Calculated properties

Compound	Symmetry	Method	Volume per atom [Å³ per atom]
U₃Hf₄P₈	R-3m	r2SCAN meta-GGA	21
ordered In₀.₄Al₀.₆As	Pmn2₁	r²SCAN+rVV10	25
KLi₂NbSi₄O₁₂	C2	r2SCAN meta-GGA	12
Sr₃SnNb₈O₂₄	P1	r2SCAN meta-GGA	13
LaAl(CN2)3	R3c	r2SCAN meta-GGA	14
Ba₂Sc₈In₂Ga₂O₃	I4/mmm	r2SCAN meta-GGA	21
Cs3PO4	P213	r2SCAN meta-GGA	22
Li₂MgSiTe₂Se₂	P1	r²SCAN+rVV10	27
Y₇PuB₁₆	P6/mmm	r2SCAN meta-GGA	12
Rh4Hf3Te4	P-43m	r2SCAN meta-GGA	22
Ni₉Pt	P4/m	r2SCAN meta-GGA	11
Mg₄ThN₄	P2/c	r2SCAN meta-GGA	15
ZnGaAlO₄	Imma	HSE06 hybrid DFT	10
HfFe₆Si₆	Immm	r2SCAN meta-GGA	12
CoNiGa3	P3m1	r2SCAN meta-GGA	13
NaCa₃MgOs₂Si₂	P4/nmm	r²SCAN+rVV10	25